At the DFT-HSE06 level, Rb2TaBr4F2 in C2/m shows a calculated minimum direct band gap of 2.57 eV.

According to DFT-HSE06, K2ThCl6 in P21/c, monoclinic has a calculated minimum direct band gap of 6.60 eV, a calculated Eg (with SOC) of 6.55 eV and a calculated direct gap Eg,dir with spin-orbit coupling included of 6.57 eV.